Simulation summary

| Formula | Space group | System | Method | Remark | Result |
|---|---|---|---|---|---|
| Pb2Se3 | C2/m | - | r²SCAN+rVV10 | - | E_form -0.4 eV atom⁻¹ |
| Cd2Si3Se8 | P-4 | - | DFT-r2SCAN | - | bulk modulus 30 GPa |
| BaLa9Al2N8 | P4mm | - | phonons alone in PBEsol, at 300 K | - | electron λ_mfp(300 K) 3.8 nm |
| LaHf2N3 | P63mc | - | DFT-r2SCAN | - | net magnetic moment μ 0.0 μB per atom |
| Li2BeSiC2 | I-42d | - | TASK | - | TASK-calculated energy separation between the lowest direct gap and the fundamental gap 0.00 eV |
| CuCdScS3 | R3m | - | DFT-r2SCAN | - | net magnetic moment μ 0.0 μB per atom |
| Ta3W4C3 | I4/mmm | - | DFT-r2SCAN | - | volume per atom 13 A^3/atom |
| Ti2AlN | P63/mmc | (10-10) surface | the study of adsorption in HSE06+D4 (starting from r²SCAN's structures) | - | ΔE_ads of Cl (HSE06-D4) -2.30 eV |
| Na2O | Pnma | (011) facet | DFT-r2SCAN | - | surface energy σ 0.5 J/m² |
| CsTeO3F | P21/c | - | r²SCAN+rVV10 | - | net magnetic moment μ 0.0 μB per atom |
| ZnSnP2 | P-4m2 | - | a learned potential, on slabs that it relaxed and DFT didn't | - | mean surface energy γ of the equilibrium morphology (slabs relaxed by ML force field, not by DFT) 0.99 J/m²; area fraction of the dominant facet family in the Wulff shape (MLIP-relaxed slabs, no DFT relaxation) 32 %; flatness of the Wulff polyhedron based on surface slabs relaxed only with a machine-learned force field 1.15; elongation of the Wulff construction from slabs optimized with a machine learning interatomic potential but not with DFT 1; sphericity of the equilibrium crystal shape from slabs relaxed with a machine-learning potential rather than DFT 0.96 |
| Y11W12SbO48 | Cm | - | DFT-HSE06 | the magnetic order is undecided | net magnetic moment μ 0.0 μB per atom |
| Ba5Ta4O15 | R-3m | - | DFT-HSE06 | - | net magnetic moment μ 0.0 μB per atom |
| Y3Ru2ZnN | Fd-3m | helium interstitial defect (He_{i}) | DFT-r2SCAN | - | binding energy Eb of one inserted He atom -1.13 eV; relaxation volume of one He interstitial 1.5 Å3; M_tot(host cell + one He atom) − M_tot(host cell) 1.02 μ_B |
| W8MnAl | Cmmm | (511) facet | DFT-r2SCAN | - | surface energy σ 3.1 J/m² |
| BiScO4 | P2/c | (110) facet | DFT-r2SCAN | - | surface energy σ 1.0 J/m² |
| NaReN2 | R3m | elements: metals | DFT-r2SCAN | - | ΔE for the lowest-energy site swap of two unlike atoms 9.88 eV |
| Hg3Zn7Si10As20 | C2 | - | DFT-r2SCAN | - | bulk modulus 74 GPa |
| CuHg2InS4 | Pmn21 | (110) facet | DFT-r2SCAN | - | E_vac − E_VBM 5.4 eV |
| CsYScThTe2 | P4mm | (001) facet | DFT-r2SCAN | - | surface energy σ 0.2 J/m² |
| Cs2Y2OF6 | Immm | - | DFT-HSE06 | - | volume per atom 21 A^3/atom |
| MgSeO4 | Cmcm | - | DFT-r2SCAN | - | elongation of the equilibrium crystal shape 1.01; particle flatness (Wulff model) 1.33; proportion of the equilibrium particle surface occupied by the dominant facet type 42 %; weighted surface energy of the Wulff shape 0.61 J/m²; formation energy at a particle size of 5 nm -1.507 eV atom⁻¹; sphericity of the Wulff shape 0.91 |
| LiC6H4O3N·H2O | P21/c | - | DFT-r2SCAN | - | ε∞ (r2SCAN) 2.77 |
| Ca2Sn3GeP4 | C2/m | - | DFT-r2SCAN | - | elongation of the equilibrium crystal shape 1.09; particle flatness (Wulff model) 2.26; proportion of the equilibrium particle surface occupied by the dominant facet type 54 %; weighted surface energy of the Wulff shape 0.26 J/m²; formation energy at a particle size of 5 nm -0.494 eV atom⁻¹; sphericity of the Wulff shape 0.76 |